Computed values

Compound	Symmetry	Theory	Remark	a-axis length [Å]	c lattice constant [Å]	Mean nearest-neighbour (NN) spacing [Å]
ZnAl2CGe	P3m1	GGA-PBE	doubtful	3.332	8.796	2.287